DFT-PBEsol run on MgO3Si (No. 12), (100)-oriented surface, 20.7 Å film finished: calculated E_g^dir = 3.354 eV; vs measured: bulk MgO3Si (enstatite, Pbca): band gap = 8.8 eV (300 K, normal-incidence specular reflectance)